Calculated properties

compound & symmetry & case & functional & remark & result \\
\hline
clean amorphous InGaZnO₄ surface & - & loss peak (mostly the symmetric C-H stretch of CH3 bonded to Ga) in the infrared difference spectrum (after less before, reacting groups only, field normal to the surface, 20 cm-1 line width) of the step AlMe2* → AlMe* + Me* (earlier: AlMe3 monomer dissociates at its bond to Me), slab model with a cell area of 1.2 nm² & r2SCAN+rVV10 & such values missed their lab check in r2SCAN+rVV10; one small patch, and a learned potential made the glass; the product may have lower forms & harmonic normal-mode frequency 3028 cm^-1 \\
breaking of the Si–O bond by aqueous HF plus H₃O⁺ in a Si(NH₂)(OH)₂-OSiH₃ cluster representing silicon oxynitride & - & 3 additional explicit water molecules, 1 M preassociated etchant, associative pathway & ωB97M-V/C-PCM//B3LYP-D4 & this method missed its lab check; the change with temperature is unreliable; probably overstates the barrier, as another protonated group would leave first & log10 of the pseudo-first-order Eyring rate constant per bond in s⁻¹ at 80 °C and 1 mol/L preassociated etchant 8.7 \\
dissociation of adsorbed HCOOH into adsorbed HCOO and H on Mo(110) at an EtCp precoverage of 2.3 nm⁻² & - & periodic surface cell of 1.75 square nanometres & optB88-vdW//rev-vdW-DF2 & not checked against measurements & ΔE_rxn (species adsorbed separately) -1.22 eV \\
Al-terminated θ-CuAl₂(001)/O-terminated α-quartz SiO₂(0001) coincidence interface with Mo on the Cu site & - & one solute atom per 1.08 nm², with SiO₂ strained 3.5% and -0.4% to fit a 3:5 surface-cell match at 15° rotation & DFT (r2SCAN) & not checked against measurements; an idealized interface, with no sites tried inside the SiO2; the partner has distorted; the conductor would break within itself first; the fracture surfaces are metastable; the bare oxygen-rich face may have a lower form & free-surface segregation energy from a substitutional site in bulk CuAl₂ (negative if bound), solute on the CuAl₂ fracture surface -0.52 eV \\
ruthenium monosilicide (RuSi) & Pm-3m & compressed along the [100] axis, cell otherwise free to relax & DFT (r2SCAN) & past the first instability in r2SCAN & lowest phonon frequency at 12% compressive strain (small-supercell wavevectors, translational modes excluded, negative if imaginary) -0.76 THz; lowest phonon frequency at 14% compressive strain (small-supercell wavevectors, translational modes excluded, negative if imaginary) -3.83 THz \\
HZO (HfZrO₄) & Pc & substitutional Ta on the Hf site, polar orthorhombic phase, Hf and Zr in alternate (001) planes, charge -1, spin 1, about C1 symmetry, nucleus: O with 1 Hf at 2.09 Å, 1 Zr at 2.10 Å and 1 Ta at 2.11 Å, 2.11 Å from the atom with the most spin & r2SCAN on HSE06 geometries & in a test radical the isotropic part was over 25% off the all-electron value & a_iso(¹⁷O) 0.51 MHz; ¹⁷O anisotropic HFCC A_aniso (A∥ = A_iso + 2A_aniso) 0.77 MHz \\
a-In-Ga-O (cation ratio In:Ga = 1:2) & - & O atom (bonded to 3 Ga; 3.84 Å from the defect) at an O vacancy holding two H (charge +2; as one H on metal and a hydroxyl; the missing O was bonded to 2 Ga; nearest metals Ga at 1.8 Å, Ga at 2.0 Å, Ga at 2.7 Å, In at 3.3 Å and In at 3.5 Å) & DFT (r2SCAN) & such values missed their lab check; a learned potential made the glass & ¹⁷O NMR quadrupolar coupling parameter C_Q 4.80 MHz; quadrupolar asymmetry parameter η_Q 0.54 \\
Ni(CH2CHCH2)Cp adsorbed on Al-terminated NiAl(100) & - & - & r2SCAN+rVV10//rev-vdW-DF2 & the same calculation in rev-vdW-DF2 missed its lab check on binding energies & Gibbs free energy change on adsorption (harmonic) at 200 °C and 10 Pa -2.56 eV; Gibbs free energy change on adsorption (harmonic) at 300 °C and 10 Pa -2.26 eV; Gibbs free energy change on adsorption (harmonic) at 400 °C and 10 Pa -1.97 eV \\
H_i in a-Sn-Zn-O (Sn:Zn = 1:1) & - & model 2 (155 atoms/cell) & DFT (r2SCAN) & a learned potential made the glass; the activation energy is too high, to judge by measurements on In-Ga-Zn oxides & macroscopic migration barrier, highest saddle on the easiest long-range path minus deepest-site energy, q = +1 1.14 eV \\
ditantalum nitride (Ta₂N) & P-31m & solute In atoms, rich limits from the elemental reference phases or the onset of spontaneous vacancy formation, neglecting secondary compound phases & DFT (r2SCAN) & not checked against measurements & equilibrium E_a for interstitial diffusion from the ground-state site, Ta-rich 7.53 eV; equilibrium E_a for interstitial diffusion from the ground-state site, N-rich 9.08 eV \\
a-InGaZnO (In:Ga:Zn = 1:4:1) & - & In atom (bonded to 6 O at 2.09 to 2.33 Å), quenched, defect-free, sample ID 5 & HSE06 on r2SCAN geometries & such values missed their lab check, which had only other elements; a learned potential made the glass; the sign means little, as η is near 1 & ¹¹⁵In C_Q -171 MHz \\
amorphous H₁₂Si₁₀₈ (a-Si:H, 10 at.% H) & - & reaction Si-H + HBr → Si-Br + H2 of one molecule with one Si-H bond, chosen typical bond 1.5 Å, attacked Si 2×H + 2×Si, leaving H 1×Si & r2SCAN+rVV10 & this method missed its lab check on reaction energies; a learned potential made the glass; some cells of the glass have a lower form; the molecule splits at another bond first & ΔG_rxn (25 °C, gas-phase byproduct, each gas at 1 bar) -0.20 eV; ΔG_rxn (400 °C, gas-phase byproduct, each gas at 1 bar) -0.10 eV; ΔG_rxn (900 °C, gas-phase byproduct, each gas at 1 bar) 0.00 eV \\
gaseous Ti(CH2tBu)Cl3 & - & name: trichloro(neopentyl)titanium & ωB97M-V without VV10//ωB97X-D3(BJ) & not checked against measurements & isotropic static electronic polarizability 21.2 Å³ \\
β-Si3N4(0001) with 6.0 NH2 and 6.0 NH per nm² & - & reaction N-H* + Si3H8 → N-SiH2(SiH3)* + SiH4 (first ligand exchange), 1.50 nm² cell & HSE06-D3(BJ)//r2SCAN+rVV10 with a CCSD(T) cluster correction & not checked against measurements & initial-state adsorption energy ΔE_ads (negative if energetically favourable) -0.58 eV; reaction energy with reactants and products at infinite separation -0.85 eV; ΔE_rxn from separated reactants to products still adsorbed on the surface -1.11 eV; desorption energy of the gas-phase product 0.26 eV \\
a-In-Zn-O (cation ratio In:Zn = 5:1) & - & In atom (bonded to 6 O at 2.07 to 2.28 Å), quenched, defect-free, sample ID 3 & DFT (r2SCAN) & such values missed their lab check, which had only other elements; a learned potential made the glass; the sign means little, as η is near 1 & ¹¹⁵In C_Q 146 MHz; quadrupolar asymmetry parameter η_Q 0.94 \\
silanol-terminated SiO₂(101) in the α-cristobalite structure, α_OH = 4.9 OH/nm² (single silanols only) & - & reaction O-La(C5H5)2* + O3 → O-La(C5H5)(C5H5O3)* (oxidant's insertion; following O-H* + LaCp3 → O-La(C5H5)2* + CpH; the grafted La is bonded to two O and two OH of the surface), 1.63 nm² simulation cell & r2SCAN+rVV10 & not checked against measurements; its electronic state is in doubt & binding energy before reaction (negative if bound) -0.55 eV \\
initially bare rutile GeO2(110), after replacing 2.8 O per nm² by S & - & in-plane supercell area: 1.07 nm2 & RPBE//r2SCAN+rVV10 & sensitive to the slab's thickness & vacuum-level shift ΔE_vac from the unmodified surface, with the slab-interior potential as reference -0.03 eV \\
gaseous Fe(acac)3 & - & name: tris(acetylacetonato)iron & ωB97M-V without VV10//ωB97X-D3(BJ) & not checked against measurements & isotropic static electronic polarizability 36.9 Å³ \\
interstitial H in amorphous In2O3 & - & 180-atom sample no. 6, Fermi level at the conduction band minimum, against ½H2 & HISS & a learned potential made the glass; not checked against measurements & formation energy of the most favorable site in the +1 charge state -1.48 eV \\
reaction Ir(cod)(Cp)* → Ir(cod)* + (Cp)* on Ir(100) & - & cod: 1,5-cyclooctadiene & optB88-vdW//rev-vdW-DF2 & the same calculation in rev-vdW-DF2 missed its lab check; DFT didn't follow the whole path & activation energy from the adsorbed reactant 0.22 eV; transition-state energy referenced to the vapour-phase reactant -1.50 eV \\
Ge(100)-(2×1), with one SH and one H on each dimer, and every SH on the same side of the row & - & etch step (*Ge)2(*GeH)Ge(SH) + HF(g) + HF(g) → (*Ge)2GeF(SH) + *GeH2 + HF(g) (HF breaking the Ge-Ge dimer bond, with a second HF as the proton's relay), at a site where one Ge atom starts bonded to S at 2.26, Ge at 2.45, Ge at 2.46, Ge at 2.50 Å, 1.28 nm² cell & r2SCAN+rVV10 & - & zero-point correction to the joint adsorption energy of both molecules before they react 0.13 eV; change in zero-point energy from the separated reactants to the separated products 0.01 eV \\
pristine (010) facet of Pnma NiSi (smallest lattice constant b) & - & O atom (bonded to C; O-C 1.14 Å) of intact adsorbed Ni(CO)4, θ = 0.89 nm⁻² & r2SCAN on r2SCAN+rVV10 geometries & the thin slab distorts; the surface is metastable, as it has a lower form; partly dissociated, with a bond stretched by over 18%; at best metastable, as a reacted form is lower & O Bader charge (ground state) -1.11 e \\
the reaction cyclo[C(CH2O)CHCHCHCH]* → cyclo[C(CH2)CHCHCHCH]* + O* on Rh(100) & - & - & harmonic transition-state theory on RPBE//rev-vdW-DF2 & - & log₁₀ of the forward rate constant k_f (s⁻¹) at 200 °C 4.3; log₁₀ of the forward rate constant k_f (s⁻¹) at 300 °C 5.9; log₁₀ of the forward rate constant k_f (s⁻¹) at 400 °C 7.1; log10 of the reverse rate constant in s⁻¹ at 300 °C, per site at unit coverages 1.9 \\
an adlayer of CH on Al/Cu-terminated η2-CuAl(001) (axes b < c < a) & - & 1.23 nm² cell & rev-vdW-DF2 & the surface itself rearranges & electron work function at a surface coverage of 11.4 nm⁻² 3.83 eV; q_Bader per adsorbate (average, 11.4 nm⁻²) -1.64 e \\
O interstitial near the amorphous SiO₂/amorphous InGaZnO₄ interface & - & located 4.7 Å from interface 1 within a-InGaZnO₄, at q = +2 bonded to 1 Ga + 1 In + 1 O, at q = -2 bonded to 2 Ga + 2 In & hybrid DFT (HSE06) & one site in one model; a metastable level; includes a wider rearrangement of the stack; not converged with the cell's size; this method missed its lab check & E_t − E_v (-1/-2), a-InGaZnO₄ 1.31 eV; trap level (-1/-2) below E_C of a-InGaZnO₄ 1.32 eV; E_t − E_v (-1/-2), a-SiO₂ 1.66 eV; trap level (-1/-2) below E_C of a-SiO₂ 5.81 eV \\
tantalum nitride (TaN) & P-62m & S bound to the Ta vacancy, energetically most favorable Ta site & PBEsol on rescaled r2SCAN geometries & not checked against measurements; the small cell strains the interstitial, raising its energy; includes the vacancy's move to another kind of site & log10 of the vacancy concentration per host atom required to trap 50% of the S at 100 °C -36.5; log10 of the vacancy concentration per host atom required to trap 50% of the S at 400 °C -20.4; log10 of the vacancy concentration per host atom required to trap 50% of the S at 800 °C -13.0 \\
gaseous Mo(CO)5(SMe2)⁺ & - & doublet, cation of: pentacarbonyl(dimethyl sulfide)molybdenum & ωB97X-D3(BJ) & - & maximum Hirshfeld spin population on a single CO ligand 0.11; Hirshfeld spin population on the dimethyl sulfide ligand 0.08 \\
wurtzite BeO & P63mc & interstitial Au & r2SCAN with HSE06 band edges & a lower state may be missing; a charge may not be stable; a further charge may be stable; the carriers may be the host's own & maximum stable charge state 4 e \\
reaction Ru(Me-amd)2(CO)2* → Ru(Me-amd)2(CO)* + CO* on Ru(10-15) precovered with 11.8 H per nm² & - & 1.69 nm² cell, Me-amd: N,N'-dimethylacetamidinate & harmonic transition-state theory on r2SCAN+rVV10//rev-vdW-DF2 & the same calculation in rev-vdW-DF2 missed its lab check on clean surfaces' barriers; an adsorbed state may be short-lived; DFT didn't follow the whole path; may be too fast, as any rise to the separated fragments isn't counted & log₁₀ of the forward rate constant k_f (s⁻¹) at 200 °C 7.3; log₁₀ of the forward rate constant k_f (s⁻¹) at 300 °C 8.3; log₁₀ of the forward rate constant k_f (s⁻¹) at 400 °C 9.0 \\
the reaction RuCp2* → Ru(cyclo[CCHCHCHCH])(Cp)* + H* on Al/Ru-terminated RuAl(110) & - & - & r2SCAN+rVV10//rev-vdW-DF2 & this method puts whole depositions too far uphill; an adsorbate's ring lies on the surface, and has nearly left its metal; the slab's lower magnetic state isn't used & ΔE_rxn (species adsorbed separately) -2.13 eV \\
hexagonal boron nitride & - & N antisite on the B site next to substitutional O on the N site, at the measured lattice, charge 0, spin 1/2, about Cs symmetry, nucleus: N with 1 N at 1.39 Å and 2 B at 1.44 to 1.48 Å, 1.39 Å from the atom with the most spin, mean of 2 alike & r2SCAN on HSE06 geometries & - & ¹⁴N quadrupole coupling constant e²qQ/h 3.68 MHz; Voronoi spin population of the atom 0.056 electrons \\
4H-silicon carbide & P6₃mc & substitutional Mg on the Si site next to substitutional Sc on the Si site, 4H polytype, charge -1, Cs symmetry, local vibrational mode: the 2nd highest of 3, mostly of atoms other than the defect's Mg, in a phonon gap & DFT (r2SCAN) & its lab check passed, but had no case like this; the ground state's spin is unsure & ²⁴Mg → ²⁶Mg isotope shift of the harmonic frequency (defect Mg atom substituted) -0.7 cm^-1 \\